Calculated properties

Sr2Bi2O2Te3 [C2/m] by DFT-r2SCAN → density 6.49 g/cm³, energy above competing phases -39 meV/atom, cohesive energy 3.82 eV/atom
TaPd9Ga2 [P4/mmm] by DFT-r2SCAN → elongation of the equilibrium shape 1, flatness of the equilibrium shape 1.16, share of the equilibrium shape on its main form of face 41 %, mean surface energy of the equilibrium shape 1.65 J/m², formation energy of a 5 nm particle -0.321 eV per atom, sphericity of the equilibrium shape 0.95
Pb3Ti2O7 [I4/mmm] by vdW-DF-cx → formation energy -2.19 eV/atom
ZrMn6Sn6 [P6/mmm] by DFT-r2SCAN → shear modulus 54 GPa, Young's modulus 128 GPa
TiCoSi [Pnma] by DFT-r2SCAN → root-mean-square Fermi velocity 1.71 10⁵ m/s, plasma frequency along a 1.58 eV, plasma frequency along b 1.67 eV, plasma frequency along c 1.68 eV
ZrVW(121) surface [Imma] by DFT-r2SCAN → adsorption energy of H by r2SCAN -1.14 eV
Pb4GeTeS4 [R3m] by r2SCAN+rVV10 → density 7.27 g/cm³, energy above competing phases 52 meV/atom, cohesive energy 3.65 eV/atom
Sr3Ga3Ge2TaO14 [P321], (10-10) surface by DFT-r2SCAN → ionization potential 6.27 eV
TaNb6Ga [Pm-3], (221) surface by DFT-r2SCAN → surface energy 2.52 J/m2
CaTe2O5 [P21/c] by DFT-HSE06 → formation energy -1.63 eV/atom
Fe2Co5Ge(041) surface [Pbam] by DFT-r2SCAN → surface energy 1.99 J/m2
NiIn2O4(110) surface [Imma] by DFT-r2SCAN → ionization potential 4.90 eV
Cs2Rh3S6 [C2/m] by DFT-r2SCAN → shear modulus 23 GPa, Young's modulus 61 GPa
SrRh2Sb2 [P4/nmm] by r2SCAN+rVV10 → calculated band gap 0.00 eV
Ti2GeSi3 [Pmmn], isolated Pt solute atom by DFT-PBEsol → heat of solution of Pt on Si's site -1.26 eV, heat of solution of Pt on Si's site at saturation 0.27 eV, change of volume by one atom of Pt on Si's site 1.8 Å³
ZnGaAsS [R3m], neutral vacancy on the zinc sublattice (VZn) by r2SCAN+rVV10 → change of the net moment by a vacancy 0.00 μB
Zn2WO4 [C2/c], lithium atom occupying a zinc lattice site (LiZn) by the study of a defect (r2SCAN, against HSE06's band edges) → defect's formation energy in mid-gap, under the growth that favours it 0.81 eV
ZnGa3ON3 [P1] by r2SCAN+rVV10 → bulk modulus 184 GPa
SrPd6As4(11-22) surface [P-6m2] by DFT-r2SCAN → work function 3.95 eV
Ni6InTe2 [I4mm] by DFT-PBEsol → magnetic moment 0.00 μB/atom
CoPd15Se32 [P-1] by DFT-r2SCAN → formation energy -0.31 eV/atom
Mn5Ga [C2/m] by DFT-r2SCAN → shear modulus 46 GPa, Young's modulus 116 GPa
Y3Au7Si4(20-1) surface [C2/m] by DFT-r2SCAN → adsorption energy of O by r2SCAN -2.058 eV, adsorption energy of OOH by r2SCAN 1.04 eV, adsorption energy of O less that of OOH by r2SCAN -3.09 eV
CaMgBi [I4/mmm] by r2SCAN+rVV10 → magnetic moment 0.00 μB/atom